Calculated properties

r²SCAN run on a-InGaZnO4 (cooling rate 270 K/ps), Zn atom (bonded to 4 O; 3.78 Å from the defect) at an O vacancy holding one H (charge -1; as H on metal; the missing O was bonded to 2 In and 1 Ga; nearest metals Ga at 1.6 Å, In at 2.1 Å, In at 2.7 Å, Ga at 3.5 Å and Ga at 3.6 Å) (remark: such values missed their lab check; a learned potential made the glass; it may ionize in a larger cell; metals trap two of the electrons, and in HSE06 such forms are almost never as stable as charge +1) finished: QCC C_Q for Zn-67 = -21.1 MHz, asymmetry parameter of the nuclear quadrupole interaction = 0.21